DFT results

Within PBEsol+DMFT, Hf3Fe [Cmcm] is found to have a largest lasting magnetic moment of any d shell in the paramagnetic regime of 0.245 Bohr magnetons, a maximum short-time (τ = 0) d-shell moment of 1.737 Bohr magnetons and a quasiparticle mass enhancement 1/Z of 1.114. Within PBEsol+DMFT, V4CrMn [P4/mmm] (+2.4% biaxial strain in the (100) plane, other dimensions held) is found to have a largest lasting magnetic moment of any d shell in the paramagnetic regime of 0.239 Bohr magnetons, a maximum short-time (τ = 0) d-shell moment of 1.964 Bohr magnetons and a quasiparticle mass enhancement 1/Z of 1.282. Ag2NiAu [P4/mmm] was studied in PBEsol+DMFT, where its largest lasting magnetic moment of any d shell in the paramagnetic regime equals 0.490 Bohr magnetons, its maximum short-time (τ = 0) d-shell moment equals 1.011 Bohr magnetons and its quasiparticle mass enhancement 1/Z equals 2.421. Within PBEsol+DMFT, orthorhombic CoCsS$_{2}$ [Immm, orthorhombic] is found to have a largest lasting magnetic moment of any d shell in the paramagnetic regime of 0.667 Bohr magnetons, a maximum short-time (τ = 0) d-shell moment of 1.663 Bohr magnetons and a quasiparticle mass enhancement 1/Z of 1.625. Within PBEsol+DMFT, cubic Fe$_{4}$MgTi [F-43m, cubic] is found to have a largest lasting magnetic moment of any d shell in the paramagnetic regime of 0.898 Bohr magnetons, a maximum short-time (τ = 0) d-shell moment of 1.958 Bohr magnetons and a quasiparticle mass enhancement 1/Z of 2.242. Within PBEsol+DMFT, cubic GeNi$_{2}$Se$_{4}$ [Fd-3m, cubic] is found to have a largest lasting magnetic moment of any d shell in the paramagnetic regime of 0.293 Bohr magnetons, a maximum short-time (τ = 0) d-shell moment of 1.055 Bohr magnetons and a quasiparticle mass enhancement 1/Z of 1.534. Within PBEsol+DMFT, tetragonal CrPt$_{6}$V [P4/mmm, tetragonal] (biaxial ε$_{∥}$ = +1.5%, (001) plane) is found to have a largest lasting magnetic moment of any d shell in the paramagnetic regime of 3.964 Bohr magnetons and a maximum short-time (τ = 0) d-shell moment of 4.112 Bohr magnetons. hexagonal C$_{2}$SeSnV$_{4}$ [P-6m2, hexagonal] was studied in PBEsol+DMFT, where its largest lasting magnetic moment of any d shell in the paramagnetic regime equals 0.224 Bohr magnetons, its maximum short-time (τ = 0) d-shell moment equals 1.829 Bohr magnetons and its quasiparticle mass enhancement 1/Z equals 1.288. rhombohedral CoNb$_{4}$NiW$_{2}$ [R-3m, rhombohedral] (biaxial ε$_{∥}$ = -1%, (0001) plane) was studied in PBEsol+DMFT (remark: doubtful: differences from other cells or methods may come from unequal k-meshes, smearings or other settings), where its largest lasting magnetic moment of any d shell in the paramagnetic regime equals 0.648 Bohr magnetons and its quasiparticle mass enhancement 1/Z equals 1.482. tetragonal CrOsTa$_{2}$ [P4/mmm, tetragonal] was studied in PBEsol+DMFT, where its largest lasting magnetic moment of any d shell in the paramagnetic regime equals 0.106 Bohr magnetons, its maximum short-time (τ = 0) d-shell moment equals 1.769 Bohr magnetons and its quasiparticle mass enhancement 1/Z equals 1.106. Within PBEsol+DMFT, rhombohedral BiFeO$_{6}$Tl$_{2}$ [R3, rhombohedral] (remark: not the ground state) is found to have a largest lasting magnetic moment of any d shell in the paramagnetic regime of 4.712 Bohr magnetons and a maximum short-time (τ = 0) d-shell moment of 4.740 Bohr magnetons. rhombohedral Fe$_{3}$NiZr$_{2}$ [R-3m, rhombohedral] was studied in PBEsol+DMFT (remark: not the ground state), where its largest lasting magnetic moment of any d shell in the paramagnetic regime equals 0.967 Bohr magnetons, its maximum short-time (τ = 0) d-shell moment equals 2.053 Bohr magnetons and its quasiparticle mass enhancement 1/Z equals 2.252. Sr3MgFe2O9 [P-3m1] (-3% biaxial strain in the (0001) plane) was studied in PBEsol+DMFT, where its largest lasting magnetic moment of any d shell in the paramagnetic regime equals 2.825 Bohr magnetons and its maximum short-time (τ = 0) d-shell moment equals 3.096 Bohr magnetons. tetragonal ordered TaPdAl$_{0.5}$In$_{0.5}$ [P-4m2, tetragonal] was studied in PBEsol+DMFT, where its largest lasting magnetic moment of any d shell in the paramagnetic regime equals 0.026 Bohr magnetons and its maximum short-time (τ = 0) d-shell moment equals 0.868 Bohr magnetons. tetragonal Co$_{3}$Ni$_{2}$ [P4/mmm, tetragonal] was studied in PBEsol+DMFT, where its largest lasting magnetic moment of any d shell in the paramagnetic regime equals 1.036 Bohr magnetons, its maximum short-time (τ = 0) d-shell moment equals 1.674 Bohr magnetons and its quasiparticle mass enhancement 1/Z equals 2.379. cubic CaSe$_{3}$Ti [Pm-3m, cubic] was studied in PBEsol+DMFT, where its largest lasting magnetic moment of any d shell in the paramagnetic regime equals 0.077 Bohr magnetons, its maximum short-time (τ = 0) d-shell moment equals 1.494 Bohr magnetons and its quasiparticle mass enhancement 1/Z equals 1.053. Within PBEsol+DMFT, Ba3NbFe2S9 [P-3m1] (at 0.5 GPa) is found to have a largest lasting magnetic moment of any d shell in the paramagnetic regime of 2.846 Bohr magnetons and a maximum short-time (τ = 0) d-shell moment of 3.040 Bohr magnetons. Within PBEsol+DMFT, AuCuFe2O4 [P-6m2] (+1.2% biaxial strain in the (0001) plane) is found to have a largest lasting magnetic moment of any d shell in the paramagnetic regime of 4.752 Bohr magnetons and a maximum short-time (τ = 0) d-shell moment of 4.775 Bohr magnetons. orthorhombic MnPd$_{2}$ [Pnma, orthorhombic] was studied in PBEsol+DMFT, where its largest lasting magnetic moment of any d shell in the paramagnetic regime equals 4.006 Bohr magnetons and its maximum short-time (τ = 0) d-shell moment equals 4.093 Bohr magnetons. Within PBEsol+DMFT, rhombohedral C$_{2}$LiO$_{6}$V [R-3, rhombohedral] is found to have a largest lasting magnetic moment of any d shell in the paramagnetic regime of 1.979 Bohr magnetons and a maximum short-time (τ = 0) d-shell moment of 2.164 Bohr magnetons. Within PBEsol+DMFT, rhombohedral Al$_{9}$MoNiTa [R3, rhombohedral] (at a pressure of 20 GPa) is found to have a largest lasting magnetic moment of any d shell in the paramagnetic regime of 0.070 Bohr magnetons, a maximum short-time (τ = 0) d-shell moment of 1.686 Bohr magnetons and a quasiparticle mass enhancement 1/Z of 1.061. Within PBEsol+DMFT, cubic AgNi$_{4}$Pd [F-43m, cubic] (using the PdCu$_{4}$Ag cell parameters) is found to have a largest lasting magnetic moment of any d shell in the paramagnetic regime of 0.619 Bohr magnetons, a maximum short-time (τ = 0) d-shell moment of 1.034 Bohr magnetons and a quasiparticle mass enhancement 1/Z of 4.788. orthorhombic Ge$_{4}$Ti$_{2}$Y [Immm, orthorhombic] (using the YSc$_{2}$Ge$_{4}$ cell parameters) was studied in PBEsol+DMFT, where its largest lasting magnetic moment of any d shell in the paramagnetic regime equals 0.193 Bohr magnetons, its maximum short-time (τ = 0) d-shell moment equals 1.671 Bohr magnetons and its quasiparticle mass enhancement 1/Z equals 1.168. Within PBEsol+DMFT, monoclinic Ag$_{2}$CuMn$_{3}$ [Pm, monoclinic] is found to have a largest lasting magnetic moment of any d shell in the paramagnetic regime of 3.624 Bohr magnetons and a maximum short-time (τ = 0) d-shell moment of 3.745 Bohr magnetons.